* SrCu₂Al in P6₃/mmc: r²SCAN absorption of a small sphere in water (400 to 700 nm) 43 μm²/μm³, absorption of a small sphere in water (700 to 1350 nm) 4.9 μm²/μm³